{"compound": "Al3 Ni1 Y3", "space_group": "P-1", "system": "neutral point defect Ni_i, supercell of 28 atoms", "method": "optB88-vdW", "DOS within ~0.4 eV of EF [states/eV per atom]": 0.864}
{"compound": "RbICl6", "space_group": "C2/m", "method": "DSH", "calculated maximum gap around the Fermi energy [eV]": 3.319, "calculated highest occupied to lowest unoccupied eigenvalue gap [eV]": 3.319}
{"compound": "Co1 Ni2 Te2(010) slab", "space_group": "Ibam", "system": "5.2 Å thick film", "method": "PBEsol+DMFT", "largest persistent d-electron local moment in the paramagnet [Bohr magnetons]": 0.375, "highest instantaneous on-site magnetic moment of the d electrons [Bohr magnetons]": 1.476, "ratio of the quasiparticle effective mass to the band mass": 1.810}
{"compound": "S7 Se1 Zr4", "space_group": "Cm", "system": "2D sheet, 3-layer stack", "method": "rVV10", "electron effective mass [mₑ]": 0.52}
{"compound": "Ba6 Ni1 Sr8(0001) slab", "space_group": "R-3", "system": "13.9 Å thick film", "method": "DFT-PBEsol", "DOS within ~0.2 eV of EF [states/eV per atom]": 1.240}
{"compound": "Sr2Mg6Zn3", "space_group": "P-62m", "system": "(10-10) surface, 22.1 Å film", "method": "HSE12s", "workfunction [eV]": 3.20}
{"compound": "Co3 Fe6 Ni2 Pt1", "space_group": "Imm2", "method": "DFT-r2SCAN", "DOS within ~0.4 eV of EF [states/eV per atom]": 0.791, "spin polarization around the Fermi energy [%]": -66.50, "max. atomic spin moment ms [Bohr magnetons]": 2.925}
{"compound": "Y3Pd2Ga3Ge", "space_group": "P-62m", "system": "(10-10) surface, 6.4 Å film", "method": "DFT-PBEsol", "workfunction [eV]": 3.32}
{"compound": "In2PAs", "space_group": "Pm", "system": "neutral As vacancy (site 1 of 3), 24-atom cell", "method": "DFT-PBEsol", "calculated highest occupied to lowest unoccupied eigenvalue gap [eV]": 0.000}
{"compound": "Al2 H2 O10 Se1 Te1", "space_group": "C2", "method": "SCAN+rVV10", "ΔEf [eV/atom]": -1.69}
{"compound": "Co1 Mn1 P6", "space_group": "C2/m", "system": "neutral point defect P_i, 32-atom host supercell, chemical potentials taken from the elemental phases", "method": "DFT-HSE06", "remark": "doubtful: it includes the strain energy of another functional's geometry", "formation energy [eV]": 1.72}
{"compound": "Ga1 Mg1 Sc1(010) slab", "space_group": "Pnma", "system": "8.7 Å thick film", "method": "DFT-r2SCAN", "workfunction [eV]": 3.80}
{"compound": "D022 TaPd3", "space_group": "I4/mmm", "system": "point defect Cd_Ta, 1 of 9 replaced", "method": "SOGGA11", "DOS within ~0.4 eV of EF [states/eV per atom]": 0.422}
{"compound": "Ti2Te", "space_group": "I4/mmm", "system": "neutral Te vacancy, 27-atom cell, Ti-rich", "method": "DFT-r2SCAN", "formation energy [eV]": 2.34}
{"compound": "Hf2Co6B", "space_group": "Fm-3m", "method": "PET-OMat-S (machine-learned potential)", "remark": "without LO-TO splitting", "maximum zone-center phonon frequency (no LO-TO splitting) [cm⁻¹]": 641}
{"compound": "Ge3 La1 Ti1", "space_group": "P63/mmc", "system": "neutral point defect B_i, supercell of 30 atoms", "method": "DFT-PBEsol", "DOS within ~0.4 eV of EF [states/eV per atom]": 0.405}
{"compound": "Br2 Cl4 Os1 Rb2(101) slab", "space_group": "I4/mmm", "system": "11.6 Å thick film", "method": "SevenNet-l3i5 (machine-learned potential)", "surface energy σ [J m⁻²]": 0.04}
{"compound": "Mg2 S1 Se4 Zn3(11-20) slab", "space_group": "R3m", "system": "4.0 Å thick film", "method": "DFT-r2SCAN", "average nearest-neighbour interatomic distance [Å]": 2.372, "film thickness (nucleus to nucleus) [Å]": 2.663, "minimum distance between any two atoms [Å]": 2.229}
{"compound": "Ag1 Al1 S1 Te1", "space_group": "Cc", "method": "DFT-PBEsol", "transverse acoustic velocity vT in polycrystalline form [km s⁻¹]": 1.978, "θD^el [K]": 227.0}
{"compound": "Mo1 Zn3(0001) slab", "space_group": "P63/mmc", "system": "4.4 Å thick film", "method": "DFT-PBEsol", "workfunction [eV]": 4.48}
{"compound": "Hf1 In1 Pd2", "space_group": "P4/mmm", "system": "neutral point defect V_Pd, supercell of 32 atoms", "method": "DFT-r2SCAN", "mean radial shift ⟨Δr⟩ of the defect's first neighbours (negative if inward) [Å]": -0.043, "maximum host-atom displacement [Å]": 0.096}
{"compound": "S1 Se2 Te1 Zn4", "space_group": "R3m", "method": "r²SCAN+D3(BJ)", "calculated band gap Eg [eV]": 0.94}
{"compound": "Rb2KAu3Bi2", "space_group": "R-3m", "system": "neutral Bi interstitial, 32-atom cell, from the pure elements", "method": "DFT-HSE06", "remark": "doubtful: it includes the strain energy of another functional's geometry", "formation energy [eV]": 2.18}
{"compound": "As4 Ga5 N1", "space_group": "Imm2", "system": "neutral point defect V_As (site 2 of 2), supercell of 30 atoms", "method": "optB88-vdW", "DOS within ~0.4 eV of EF [states/eV per atom]": 0.116}